Bi2MnSe4 (space group R-3m); r2SCAN+rVV10; crystallographic density D$_x$ 7.09 g/cm³; ΔE vs. competing phases 15 meV per atom; E$_{coh}$ 3.33 eV atom⁻¹
Cu3TeS3Cl (space group R3m); r2SCAN+rVV10; crystallographic density D$_x$ 4.75 g/cm³; ΔE vs. competing phases 26 meV per atom; E$_{coh}$ 3.50 eV atom⁻¹
YbLu2Te4 (space group P2/m); r2SCAN+rVV10; crystallographic density D$_x$ 7.63 g/cm³; ΔE vs. competing phases 6 meV per atom; E$_{coh}$ 4.69 eV atom⁻¹; DOS(E$_F$) 0.33 per eV per atom
SrBa$_2$TeO$_6$ (space group R$\bar{3}$, No. 148); r2SCAN; crystallographic density D$_x$ 6.12 g/cm³; ΔE vs. competing phases -45 meV per atom; E$_{coh}$ 5.08 eV atom⁻¹
PtCs$_2$Po$_2$ (space group Cmc2$_1$, No. 36); r2SCAN+rVV10; crystallographic density D$_x$ 7.20 g/cm³; ΔE vs. competing phases 15 meV per atom; E$_{coh}$ 3.29 eV atom⁻¹; DOS(E$_F$) 0.00 per eV per atom
PbInZr$_6$ (space group Fm$\bar{3}$m, No. 225); r2SCAN; crystallographic density D$_x$ 8.02 g/cm³; ΔE vs. competing phases 15 meV per atom; E$_{coh}$ 5.18 eV atom⁻¹; DOS(E$_F$) 0.70 per eV per atom
MnLi$_2$SiS$_4$ (space group I$\bar{4}$, No. 82); r2SCAN; crystallographic density D$_x$ 2.33 g/cm³; ΔE vs. competing phases 6 meV per atom; E$_{coh}$ 4.06 eV atom⁻¹
tetradymite Bi$_2$Te$_2$S; r2SCAN+rVV10; crystallographic density D$_x$ 7.33 g/cm³; ΔE vs. competing phases -11 meV per atom; E$_{coh}$ 2.98 eV atom⁻¹ [measured: density = 7.237 g/cm³ (tetradymite, natural mineral)]
GaCuPd$_2$ (space group I4/mmm, No. 139); r2SCAN; crystallographic density D$_x$ 10.49 g/cm³; ΔE vs. competing phases 12 meV per atom; E$_{coh}$ 4.22 eV atom⁻¹; DOS(E$_F$) 0.30 per eV per atom
FeLiF$_4$ (space group C2, No. 5); r2SCAN+U; crystallographic density D$_x$ 3.55 g/cm³; ΔE vs. competing phases 20 meV per atom
V$_2$OsO$_6$ (space group P2$_1$, No. 4); r2SCAN; crystallographic density D$_x$ 7.14 g/cm³; E$_{coh}$ 5.95 eV atom⁻¹; DOS(E$_F$) 0.239 per eV per atom
TcSc$_2$O$_5$ (space group C2/m, No. 12); r2SCAN; crystallographic density D$_x$ 4.83 g/cm³; E$_{coh}$ 6.56 eV atom⁻¹
TlTeF$_5$ (space group Pm, No. 6); PBEsol; crystallographic density D$_x$ 5.09 g/cm³
PrBi6Te (space group P4/nmm); r2SCAN; crystallographic density D$_x$ 9.39 g/cm³; ΔE vs. competing phases 72 meV per atom; DOS(E$_F$) 0.50 per eV per atom
Nb$_2$MgSi$_2$ (space group P4/mbm, No. 127), spin-paired calculation; r2SCAN; crystallographic density D$_x$ 5.52 g/cm³; E$_{coh}$ 5.25 eV atom⁻¹; DOS(E$_F$) 0.59 per eV per atom
In$_2$MgTeSe$_3$ (space group R3m, No. 160); r2SCAN; crystallographic density D$_x$ 4.99 g/cm³; ΔE vs. competing phases 59 meV per atom; E$_{coh}$ 3.15 eV atom⁻¹; DOS(E$_F$) 0.05 per eV per atom